According to HSE06@PBE, a neutral Mg-on-Be antisite (site 3 of 3) in MgBe3O4 (Cm) (32-atom cell) has a theoretical largest energy gap near the Fermi level of 7.223 eV and a theoretical gap between the highest occupied and lowest unoccupied levels of 7.223 eV.

At the HSE06@PBE level, a neutral Sn-on-Ge antisite in SnGeO4 (Cmmm) (24-atom cell) shows a theoretical largest energy gap near the Fermi level of 2.725 eV and a theoretical gap between the highest occupied and lowest unoccupied levels of 2.725 eV.

At the r2SCAN+D3(BJ)-ATM level, neutral cadmium on the zinc site (site 4 of 4) in trigonal CdSe3Zn2 (#156) (supercell of 48 atoms) shows a theoretical largest energy gap near the Fermi level of 1.338 eV and a theoretical gap between the highest occupied and lowest unoccupied levels of 1.338 eV.

At the LDA level, bismuth on the selenium site in hexagonal MoSeTe (#187) (sublattice concentration 1/8) shows a theoretical largest energy gap near the Fermi level of 0.481 eV and a theoretical gap between the highest occupied and lowest unoccupied levels of 0.000 eV.

According to PBE0, Mg5S4Se (I-4m2) has a theoretical largest energy gap near the Fermi level of 4.699 eV and a theoretical gap between the highest occupied and lowest unoccupied levels of 4.699 eV.

According to r2SCAN+rVV10, neutral germanium on the tin site (site 2 of 2) in monoclinic GeMgO4Sn2 (#6) (supercell of 32 atoms) has a theoretical largest energy gap near the Fermi level of 1.114 eV and a theoretical gap between the highest occupied and lowest unoccupied levels of 1.114 eV.

At the r2SCAN+rVV10 level, KCNS (Pbcm) shows a theoretical largest energy gap near the Fermi level of 4.442 eV and a theoretical gap between the highest occupied and lowest unoccupied levels of 4.442 eV.

At the rev-vdW-DF2 level, lead on the aluminum site in monoclinic Al2Ga4NP5 (#5) (sublattice concentration 1/6) shows a theoretical largest energy gap near the Fermi level of 0.367 eV and a theoretical gap between the highest occupied and lowest unoccupied levels of 0.000 eV.

At the r2SCAN level, the neutral aluminum vacancy in trigonal AlIn2N3 (#156) (supercell of 24 atoms) shows a theoretical largest energy gap near the Fermi level of 0.537 eV and a theoretical gap between the highest occupied and lowest unoccupied levels of 0.537 eV.

At the PBE level, trigonal Al2InN3 (#156) shows a theoretical largest energy gap near the Fermi level of 0.698 eV and a theoretical gap between the highest occupied and lowest unoccupied levels of 0.698 eV.

According to PBEsol, orthorhombic ordered Sn0.5Si0.5O2 (#20) has a theoretical largest energy gap near the Fermi level of 2.985 eV and a theoretical gap between the highest occupied and lowest unoccupied levels of 2.985 eV.

According to LDA, Te substituting for I (6-fold site) in KYF2I2 (R3m) (1 in 8) (remark: doubtful: the moment doesn't fit the electron count, so bands are partly filled on this k-mesh) has a theoretical largest energy gap near the Fermi level of 0.966 eV and a theoretical gap between the highest occupied and lowest unoccupied levels of 0.000 eV.